Computed values

r2SCAN run on amorphous oxide of In and Zn in the atomic ratio 2:1, In atom (bonded to 6 O; 3.86 Å from the defect) at an O vacancy (charge 0; the missing O was bonded to 1 In and 3 Zn; nearest metals Zn at 1.9 Å, In at 2.2 Å, Zn at 2.3 Å, Zn at 2.3 Å and In at 3.3 Å) (remark: such values missed their lab check, which had only other elements; a learned potential made the glass; includes a lasting rearrangement of the glass) finished: ¹¹⁵In nuclear quadrupole coupling constant (C_Q) = 271 MHz, quadrupolar asymmetry parameter ηQ = 0.77
LAK on r2SCAN geometries run on amorphous In-Ga-Zn oxide (In:Ga:Zn = 1:4:1), In atom (bonded to 5 O at 2.08 to 2.34 Å), defect-free, quenched sample 4 (remark: such values missed their lab check, which had only other elements; a learned potential made the glass) finished: ¹¹⁵In nuclear quadrupole coupling constant (C_Q) = -256 MHz
LAK on r2SCAN geometries run on amorphous oxide of In and Ga in the atomic ratio 1:1, In atom (bonded to 6 O; 3.99 Å from the defect) at an O vacancy (charge 0; the missing O was bonded to 2 In and 2 Ga; nearest metals Ga at 1.3 Å, In at 1.9 Å, In at 2.2 Å, Ga at 2.6 Å and Ga at 3.6 Å) (remark: such values missed their lab check, which had only other elements; a learned potential made the glass; the sign means little, as η is near 1) finished: ¹¹⁵In nuclear quadrupole coupling constant (C_Q) = 246 MHz
LAK on r2SCAN geometries run on amorphous oxide of In and Ga in the atomic ratio 2:1, In atom (bonded to 6 O at 2.07 to 2.24 Å), defect-free, quenched sample 4 (remark: such values missed their lab check, which had only other elements; a learned potential made the glass) finished: ¹¹⁵In nuclear quadrupole coupling constant (C_Q) = 210 MHz
r2SCAN run on amorphous oxide of In and Zn in the atomic ratio 5:1, In atom (bonded to 6 O; 3.64 Å from the defect) at two interstitial H from a split H2 (charge 0; as one H on metal and a hydroxyl; the metals nearest to either H are In at 1.8 Å, Zn at 2.3 Å, Zn at 2.4 Å, In at 2.8 Å and In at 2.8 Å) (remark: such values missed their lab check, which had only other elements; a learned potential made the glass) finished: ¹¹⁵In nuclear quadrupole coupling constant (C_Q) = 116 MHz, quadrupolar asymmetry parameter ηQ = 0.70
r2SCAN run on amorphous phase of In-Ga-Zn-O with 4:1:1 cation stoichiometry, In atom (bonded to 5 O; to 6 O without the defect; 2.39 Å from the defect) at an O vacancy (charge 0; the missing O was bonded to 3 In and 2 Zn; nearest metals In at 1.5 Å, In at 2.3 Å, In at 2.4 Å, Zn at 2.4 Å and Zn at 2.5 Å) (remark: such values missed their lab check, which had only other elements; a learned potential made the glass) finished: ¹¹⁵In nuclear quadrupole coupling constant (C_Q) = -108 MHz, quadrupolar asymmetry parameter ηQ = 0.78
LAK on r2SCAN geometries run on amorphous phase of In-Ga-Zn-O with 5:1:3 cation stoichiometry, In atom (bonded to 5 O at 2.01 to 2.50 Å), defect-free, quenched sample 5 (remark: such values missed their lab check, which had only other elements; a learned potential made the glass) finished: ¹¹⁵In nuclear quadrupole coupling constant (C_Q) = 320 MHz
r2SCAN run on amorphous phase of In-Ga-Zn-O with 2:1:3 cation stoichiometry, In atom (bonded to 5 O; 3.85 Å from the defect) at an O vacancy holding one H (charge -1; as H on metal; the missing O was bonded to 1 In and 3 Zn; nearest metals In at 1.6 Å, Zn at 2.0 Å, Zn at 2.0 Å, Zn at 2.2 Å and Zn at 3.1 Å) (remark: such values missed their lab check, which had only other elements; a learned potential made the glass; it may ionize in a larger cell; metals trap two of the electrons, and in HSE06 such forms are almost never as stable as charge +1) finished: ¹¹⁵In nuclear quadrupole coupling constant (C_Q) = 128 MHz, quadrupolar asymmetry parameter ηQ = 0.56
HSE06 on r2SCAN geometries run on amorphous In-Ga-Zn oxide (In:Ga:Zn = 3:1:1), In atom (bonded to 6 O; 3.97 Å from the defect) at an O vacancy (charge 0; the missing O was bonded to 1 In and 2 Ga; nearest metals In at 1.5 Å, Ga at 1.6 Å, Ga at 2.4 Å, Zn at 2.7 Å and In at 3.4 Å) (remark: such values missed their lab check, which had only other elements; a learned potential made the glass) finished: ¹¹⁵In nuclear quadrupole coupling constant (C_Q) = 106 MHz
LAK on r2SCAN geometries run on amorphous oxide of In and Ga in the atomic ratio 3:1, In atom (bonded to 6 O; 3.83 Å from the defect) at an O vacancy (charge 0; the missing O was bonded to 3 In and 1 Ga; nearest metals In at 1.8 Å, In at 2.0 Å, Ga at 2.1 Å, In at 2.7 Å and Ga at 3.7 Å) (remark: such values missed their lab check, which had only other elements; a learned potential made the glass; it may ionize in a larger cell) finished: ¹¹⁵In nuclear quadrupole coupling constant (C_Q) = -166 MHz
HSE06 on r2SCAN geometries run on In2O3 (amorphous), In atom (bonded to 7 O; to 6 O without the defect; 2.87 Å from the defect) at interstitial H (charge -1; as a hydroxyl; nearest metals In at 2.5 Å, In at 2.7 Å, In at 2.9 Å, In at 2.9 Å and In at 3.1 Å) (remark: such values missed their lab check, which had only other elements; a learned potential made the glass; the structure isn't a minimum in HSE06; it may ionize in a larger cell; metals trap two of the electrons, and in HSE06 such forms are almost never as stable as charge +1) finished: ¹¹⁵In nuclear quadrupole coupling constant (C_Q) = -203 MHz
r2SCAN run on amorphous oxide of In and Zn in the atomic ratio 1:1, In atom (bonded to 5 O; to 6 O without the defect; 2.03 Å from the defect) at an O vacancy (charge 0; the missing O was bonded to 3 In and 1 Zn; nearest metals Zn at 1.6 Å, In at 2.0 Å, In at 2.0 Å, In at 2.9 Å and In at 3.1 Å) (remark: such values missed their lab check, which had only other elements; a learned potential made the glass; the sign means little, as η is near 1) finished: ¹¹⁵In nuclear quadrupole coupling constant (C_Q) = -120 MHz, quadrupolar asymmetry parameter ηQ = 0.94
r2SCAN with semicore states run on amorphous phase of In-Ga-Zn-O with 1:2:1 cation stoichiometry, In atom (bonded to 6 O at 2.08 to 2.34 Å), defect-free, quenched sample 6 (remark: such values missed their lab check, which had only other elements; a learned potential made the glass) finished: ¹¹⁵In nuclear quadrupole coupling constant (C_Q) = 223 MHz
HSE06 on r2SCAN geometries run on amorphous In-Ga-Zn oxide (In:Ga:Zn = 2:1:1), In atom (bonded to 6 O; 3.72 Å from the defect) at an O vacancy with one H 2.1 Å away (charge -1; as H on metal; the missing O was bonded to 2 In and 1 Ga; the metals nearest to the vacant site are Ga at 1.5 Å, In at 1.7 Å, In at 2.3 Å, Ga at 3.8 Å and In at 3.9 Å) (remark: such values missed their lab check, which had only other elements; a learned potential made the glass; metals trap two of the electrons, and in HSE06 such forms are almost never as stable as charge +1) finished: ¹¹⁵In nuclear quadrupole coupling constant (C_Q) = 247 MHz
HSE06 on r2SCAN geometries run on amorphous phase of In-Ga-Zn-O with 3:1:2 cation stoichiometry, In atom (bonded to 5 O; 3.19 Å from the defect) at interstitial H (charge -1; as H on metal; nearest metals In at 1.9 Å, In at 2.0 Å, Zn at 2.3 Å, Zn at 2.8 Å and In at 3.2 Å) (remark: such values missed their lab check, which had only other elements; a learned potential made the glass; usually not the lowest form at this charge) finished: ¹¹⁵In nuclear quadrupole coupling constant (C_Q) = -147 MHz
HSE06 on r2SCAN geometries run on amorphous phase of In-Ga-Zn-O with 10:1:1 cation stoichiometry, In atom (bonded to 5 O; 3.00 Å from the defect) at an O vacancy holding one H (charge -1; as H on metal; the missing O was bonded to 3 In; nearest metals In at 1.8 Å, In at 2.2 Å, In at 2.2 Å, In at 2.9 Å and In at 3.6 Å) (remark: such values missed their lab check, which had only other elements; a learned potential made the glass; it may ionize in a larger cell; metals trap two of the electrons, and in HSE06 such forms are almost never as stable as charge +1) finished: ¹¹⁵In nuclear quadrupole coupling constant (C_Q) = -98 MHz
r2SCAN run on amorphous oxide of In and Zn in the atomic ratio 1:2, In atom (bonded to 6 O; 3.71 Å from the defect) at interstitial H (charge -1; as H on metal; nearest metals Zn at 1.6 Å, Zn at 1.7 Å, In at 2.8 Å, Zn at 2.8 Å and Zn at 3.3 Å) (remark: such values missed their lab check, which had only other elements; a learned potential made the glass; usually not the lowest form at this charge) finished: ¹¹⁵In nuclear quadrupole coupling constant (C_Q) = 199 MHz, quadrupolar asymmetry parameter ηQ = 0.42
HSE06 on r2SCAN geometries run on amorphous In-Ga oxide (In:Ga = 1:2), In atom (bonded to 6 O; to 5 O without the defect; 3.37 Å from the defect) at an O vacancy (charge +2; the missing O was bonded to 3 Ga; nearest metals Ga at 2.1 Å, Ga at 2.4 Å, Ga at 2.5 Å, In at 3.2 Å and Ga at 3.3 Å) (remark: such values missed their lab check, which had only other elements; a learned potential made the glass) finished: ¹¹⁵In nuclear quadrupole coupling constant (C_Q) = -121 MHz
LAK on r2SCAN geometries run on amorphous In-Ga-Zn oxide (In:Ga:Zn = 1:1:4), In atom (bonded to 5 O; 2.55 Å from the defect) at interstitial H (charge +1; as a hydroxyl; nearest metals Zn at 2.4 Å, In at 2.5 Å, Zn at 2.5 Å, In at 2.6 Å and Zn at 2.7 Å) (remark: such values missed their lab check, which had only other elements; a learned potential made the glass; includes a lasting rearrangement of the glass) finished: ¹¹⁵In nuclear quadrupole coupling constant (C_Q) = 201 MHz
HSE06 on r2SCAN geometries run on amorphous In-Ga-Zn oxide (In:Ga:Zn = 2:3:1), In atom (bonded to 7 O; to 6 O without the defect; 3.33 Å from the defect) at an O vacancy with one H 6.0 Å away (charge -1; as H on metal; the missing O was bonded to 1 In and 2 Ga; the metals nearest to the vacant site are In at 2.0 Å, Zn at 2.3 Å, Ga at 2.5 Å, Ga at 3.0 Å and In at 3.1 Å) (remark: such values missed their lab check, which had only other elements; a learned potential made the glass; it may ionize in a larger cell; metals trap two of the electrons, and in HSE06 such forms are almost never as stable as charge +1) finished: ¹¹⁵In nuclear quadrupole coupling constant (C_Q) = 213 MHz
HSE06 on r2SCAN geometries run on a-InGaZnO4 at a low density of 5.24 g/cm³, In atom (bonded to 5 O; to 6 O without the defect; 2.06 Å from the defect) at an O vacancy with one H 2.5 Å away (charge -1; as H on metal; the missing O was bonded to 2 In and 2 Zn; the metals nearest to the vacant site are In at 1.7 Å, Zn at 1.8 Å, In at 2.1 Å, Zn at 2.3 Å and Ga at 3.4 Å) (remark: such values missed their lab check, which had only other elements; a learned potential made the glass; it may ionize in a larger cell; metals trap two of the electrons, and in HSE06 such forms are almost never as stable as charge +1) finished: ¹¹⁵In nuclear quadrupole coupling constant (C_Q) = -233 MHz
r2SCAN run on amorphous In-Ga oxide (In:Ga = 1:5), In atom (bonded to 5 O; to 6 O without the defect; 2.18 Å from the defect) at an O vacancy (charge +2; the missing O was bonded to 1 In and 2 Ga; nearest metals Ga at 1.9 Å, In at 2.2 Å, Ga at 2.3 Å, Ga at 3.2 Å and Ga at 3.3 Å) (remark: such values missed their lab check, which had only other elements; a learned potential made the glass) finished: ¹¹⁵In nuclear quadrupole coupling constant (C_Q) = -138 MHz, quadrupolar asymmetry parameter ηQ = 0.87
LAK on r2SCAN geometries run on amorphous In-Ga-Zn oxide (In:Ga:Zn = 3:2:1), In atom (bonded to 6 O at 2.09 to 2.57 Å), defect-free, quenched sample 8 (remark: such values missed their lab check, which had only other elements; a learned potential made the glass) finished: ¹¹⁵In nuclear quadrupole coupling constant (C_Q) = -195 MHz